{"compound": "cubic tungsten", "space_group": "#223", "system": "A15 structure, in tension along [111], other stresses relaxed", "method": "r2SCAN", "length of the most stretched W–W bond at 0% tensile strain [Å]": 2.823, "length of the most stretched W–W bond at 1% tensile strain [Å]": 2.837, "length of the most stretched W–W bond at 2.5% tensile strain [Å]": 2.859, "length of the most stretched W–W bond at 5% tensile strain [Å]": 2.895, "length of the most stretched W–W bond at 7.5% tensile strain [Å]": 2.932, "length of the most stretched W–W bond at 10% tensile strain [Å]": 2.967}